Simulation summary

crystal; symmetry; system; method; bulk modulus [GPa]; expt.
B2 AlRh; -; -; MACE-MPA-0 (machine-learned potential); 204; -
NbSi4Ti; Amm2, orthorhombic; -; MACE-MPA-0 (machine-learned potential); 159; -
AsGa2P; P3m1, trigonal; using the Al2PAs cell parameters; DFT (PBEsol); 72; -
Al3LuO6; R3, rhombohedral; -; PBEsol+D3(BJ); 202; -
GeSSe; P3m1; -; PET-MAD-S 1.6+D3(BJ) (machine-learned potential); 39; -
Cu2ScAlO4; P-3m1; -; DFT (PBE); 146; -
C2NbTa; P4/mmm, tetragonal; -; optB86b-vdW; 321; -
Cl6Cs2Ta; Fm-3m, cubic; -; DFT (PBE); 9; -
K2O; Fm-3m, cubic; -; PET-MAD-S 1.6 (machine-learned potential); 29; -
AsIn2P; P3m1, trigonal; -; WC; 62; -
Ru; Fm-3m; -; RPBE; 289; Ru (hexagonal, P63/mmc): bulk modulus = 321 GPa
Bi; Im-3m; -; DFT (PBE); 53; Bi (R-3m): bulk modulus = 33 GPa (298 K)